Task: estimate the LDA result for Y- and Ta-codoped o-Hf$_{0.5}$Zr$_{0.5}$O$_2$ (Pca2₁), Y at 6.25% and Ta at 6.25% of the cation sublattice (zero external stress, one Hf$_{14}$Zr$_{14}$Y$_2$Ta$_2$O$_{64}$ SQS supercell, one domain, index 1 for the long axis and 3 for the polar axis, pointing along P relative to fluorite) (remark: not checked against measurements).
Answer: d33 -3.2 pm/V, d31 -1.2 pm/V, d32 -2.2 pm/V, d15 -1.7 pm/V, d24 8.6 pm/V and d$_{33}$,f of a substrate-clamped film along the c axis -4.34 pm/V

Task: estimate the HSE06 result for wurtzite GaN with 50% In on the cation sublattice (σ = 0, monodomain, single SQS configuration, Ga$_{24}$In$_{24}$N$_{48}$) (remark: the same calculation in r2SCAN+rVV10 missed its lab check).
Answer: d33 4.9 pm/V, d31 -2.4 pm/V, d15 -4.7 pm/V and d$_{33}$,f of a substrate-clamped film along the c axis 3.34 pm/V

Task: estimate the HSE06 result for wurtzite Al$_{0.75}$Sc$_{0.25}$N with Zn on 2.08% of the cation sites and O on 2.08% of the anion sites (σ = 0, monodomain, single SQS configuration, Al$_{35}$Sc$_{12}$ZnN$_{47}$O) (remark: the same calculation in r2SCAN+rVV10 missed its lab check).
Answer: d33 15.1 pm/V, d31 -5.6 pm/V, d15 -2.7 pm/V and d$_{33}$,f of a substrate-clamped film along the c axis 9.18 pm/V

Q: What does r²SCAN+rVV10 give for Te-doped polar orthorhombic Hf$_{0.5}$Zr$_{0.5}$O$_2$ (Pca2₁) with Te on 6.25% of cation sites (zero external stress, one Hf$_{15}$Zr$_{15}$Te$_2$O$_{64}$ SQS supercell, one domain, index 1 for the long axis and 3 for the polar axis, pointing along P relative to fluorite) (remark: not checked against measurements)?
A: The d33 is -1.4 pm/V, the d31 is -3.1 pm/V, the d32 is -1.8 pm/V, the d15 is -2.9 pm/V, the d24 is 7.3 pm/V and the d$_{33}$,f of a substrate-clamped film along the c axis is -2.99 pm/V.

Q: What does LDA give for wurtzite GaN with 8.33% Sc on the cation sublattice (σ = 0, monodomain, single SQS configuration, Ga$_{44}$Sc$_4$N$_{48}$) (remark: the same calculation in r2SCAN+rVV10 missed its lab check)?
A: The d33 is 4.1 pm/V, the d31 is -2.0 pm/V, the d15 is -3.5 pm/V and the d$_{33}$,f of a substrate-clamped film along the c axis is 2.85 pm/V.

Q: What does LDA give for Sr/Ti co-substituted wurtzite AlN with cation-site fractions of 12.5% Sr and 12.5% Ti (σ = 0, monodomain, single SQS configuration, Al$_{36}$Sr$_6$Ti$_6$N$_{48}$) (remark: the same calculation in r2SCAN+rVV10 missed its lab check)?
A: The d33 is 8.1 pm/V, the d31 is -3.4 pm/V, the d15 is -4.6 pm/V and the d$_{33}$,f of a substrate-clamped film along the c axis is 5.33 pm/V.

Q: What does PBEsol give for Se-doped wurtzite Zn$_{0.67}$Mg$_{0.33}$O (2.08% anion substitution) (σ = 0, monodomain, single SQS configuration, Zn$_{32}$Mg$_{16}$O$_{47}$Se) (remark: the same calculation in r2SCAN+rVV10 missed its lab check)?
A: The d33 is 15.2 pm/V, the d31 is -7.0 pm/V, the d15 is -11.4 pm/V and the d$_{33}$,f of a substrate-clamped film along the c axis is 7.68 pm/V.

Q: What does r²SCAN+rVV10 give for Mg/Sn co-substituted wurtzite GaN with cation-site fractions of 4.17% Mg and 4.17% Sn (σ = 0, monodomain, single SQS configuration, Ga$_{44}$Mg$_2$Sn$_2$N$_{48}$) (remark: this method missed its lab check)?
A: The d33 is 3.1 pm/V, the d31 is -1.6 pm/V, the d15 is -3.5 pm/V and the d$_{33}$,f of a substrate-clamped film along the c axis is 2.27 pm/V.